DFT results

Compound; Space group; Case; Theory; Remark; Result
Cu8AgPt3; -; thin (001)-oriented layer, ~13 Å thick ({111} of the parent cubic lattice), outermost Cu replaced by Ir; HISS; -; calculated energy band gap 0.00 eV
Hg2Cd3STe4 (010) surface; P1; 9.0 Å thick; vdW-DF2; doubtful: it includes the strain energy of another functional's geometry; surface formation energy 0.22 J/m^2
Sn2Al2GaRhSc3 (010) surface; Amm2; 17.9 Å thick; rev-vdW-DF2; doubtful: it includes the strain energy of another functional's geometry; surface formation energy 1.09 J/m^2
RuTa3Se8; Cm; neutral Ta self-interstitial, simulation box of 24 atoms; DFT-HSE06; -; N(E) within ~0.4 eV of E_F 0.269 states/eV per atom
VIrAl2; Fm-3m; (110) surface, 6.4 Å film; DFT-PBEsol; -; surface formation energy 2.12 J/m^2
Al2GaP2As; Cm; neutral Cu interstitial defect, pure-element reservoirs, 36-atom supercell; DFT-PBEsol; doubtful; defect formation enthalpy ΔH_f 1.73 eV
Ga2In4PdLa; P4/mmm; -; r2SCAN+SOC; -; N(E) within ~0.4 eV of E_F 0.293 states/eV per atom
orthorhombic Cu2GeSe3 (010) surface; -; 5.8 Å thick; DFT-r2SCAN; -; WF 4.89 eV
Cu2Pd3W (110) surface; P4/mmm; 5.9 Å thick; MACE-MPA-0 (machine-learned potential); -; surface formation energy 1.80 J/m^2
tavorite LiPVO4F; -; -; HSE12s; doubtful: differences from other cells or methods may come from unequal k-meshes, smearings or other settings; highest spin magnetic moment among all atomic sites 1.680 μB
Al7Ag2; P-31m; -; DFT-PBEsol; -; lowest zone-center optical phonon frequency (negative if imaginary) 74.65 cm-1
VTaNb2Ge4Sb4; I4mm; -; DFT-HSE06; -; calculated energy band gap 0.00 eV
Cr2GdSi2 (100) surface; I4/mmm; 7.6 Å thick; DFT-PBEsol; doubtful; WF 4.28 eV
Hf2RhAl3; R-3m; neutral Al vacancy, 24-atom cell, from the pure elements; optB86b-vdW; doubtful: it includes the strain energy of another functional's geometry; defect formation enthalpy ΔH_f 2.57 eV
Fe2GdB2 (100) surface; I4/mmm; 5.4 Å thick; PBEsol+DMFT; -; "maximum long-time d-shell magnetic moment in the paramagnetic phase 1.193 μB; largest instantaneous d-electron local moment 2.022 μB; m*/m_band 2.275"
SnCaS2; P4/nmm; -; DFT-PBEsol; -; formation enthalpy -1.33 eV/atom
YGaGe; P3m1; -; HSEsol; -; N(E) within ~0.4 eV of E_F 0.155 states/eV per atom
In3Sc9N2; P-3m1; Bi atom occupying an In lattice site (site 2 of 2), 1 of 6 replaced; PET-OMat-S (machine-learned potential); -; ΔE_sub 0.28 eV
TaAgO3; P4/mbm; -; DFT-HSE06; -; calculated minimum direct band gap 3.218 eV
Co2PdNi; I-4m2; -; BLYP; -; "N(E) within ~0.2 eV of E_F 1.106 states/eV per atom; mean Fermi speed 2.880 10⁵ m/s; spin polarization P close to the Fermi level -74.97 %; highest spin magnetic moment among all atomic sites 1.772 μB"
AgBSe2; I-42d; -; DFT-PBEsol; -; calculated energy band gap 1.63 eV
GeTiTe3; -; neutral Te-on-Ti antisite in a sheet, 30-atom cell, from the pure elements; DFT-PBEsol; -; defect formation enthalpy ΔH_f 2.38 eV
ZnAu3; P-6m2; -; r2SCAN+SOC; -; calculated energy band gap 0.00 eV
InAuHf (11-20) surface; P-6m2; 11.7 Å thick; DFT-HSE06; -; N(E) within ~0.2 eV of E_F 0.474 states/eV per atom